* 2H-InCuO2 [P6_3/mmc, #194], under 3 GPa pressure: PBEsol computed energy gap 0.25 eV
* cubic BaF2 [Fm-3m]: LDA Poisson's ratio ν_H in the Hill approximation 0.337, speed of sound (longitudinal, polycrystalline) 4.560 km/s, v_t (polycrystal) 2.261 km/s, θ_D from the mean sound velocity 285.7 K; vs experiment: Poisson's ratio = 0.3, longitudinal speed of sound = 4.35 km/s (fluorite, polycrystal), transverse speed of sound = 2.284 km/s (fluorite, 298 K, Hill average, pulse superposition), Debye temperature = 282 K (cubic)
* MgZnTe2 [R3m], at 0.5 GPa: PBE0@PBE computed minimum vertical band gap 2.948 eV
* ordered In0.75Ga0.25As [R3m, #160], biaxially strained by -0.8% in the (0001) plane: MACE-MPA-0 (machine-learned potential) (remark: without LO-TO splitting) top zone-centre optical mode 236 1/cm
* Hf4CN [I-4m2, #119], biaxially strained by -2.25% in the (001) plane: PET-OMat-S (machine-learned potential) cell volume per atom 15.7 Å³/atom
* AlNbO4 [P2_1/c, #14], under 3 GPa pressure: PBEsol (remark: doubtful) conduction-band effective mass 1.12 mₑ
* TaFe2Al [Fm-3m, #225], lattice parameters set to CrFe2Al values: PBEsol magnetic moment per atom 0.00 μB/atom
* BaAgVF7 [C2]: PBE+U lattice constant a 11.53 Å, lattice constant b 10.43 Å, cell parameter along the c axis 5.852 Å, conventional-cell β 116.5 °
* PbZn5S6 [P3m1, #156]: PBE conduction-band effective mass 0.98 mₑ
* SnGeSi10 [Cm, #8], biaxially strained by -2% in the (100) plane: AM05 (remark: doubtful: the gap is so narrow that the bands may be inverted) conduction-band effective mass 0.31 mₑ
* YAlN2 [P4/mmm, #123]: GW (G₀W₀@PBE) computed energy gap 1.22 eV
* B5P3As2 [R3m, #160], biaxially strained by +2% in the (0001) plane: r2SCAN lattice strain Δd/d_0 of the (0001) planes -0.357 %
* 4H diamond (C) [P6_3/mmc, #194]: r2SCAN θ_D from the mean sound velocity 2278 K; vs experiment: C (diamond, Fd-3m): Debye temperature = 2240 K
* IrRh3 [P-6m2]: LDA cell volume per atom 13.4 Å³/atom
* Ba3Ti2SnO9 [Cmmm, #65], biaxially strained by +1% in the (001) plane: rigid-ion Morse (force field) E(ε) − E(0) 1.973 meV per atom, mean in-plane stress σ_∥ (positive = tensile) 2.348 GPa
* HfTiSiGe [Pm, #6], biaxially strained by -1% in the (001) plane: PBEsol cell volume per atom 16.0 Å³/atom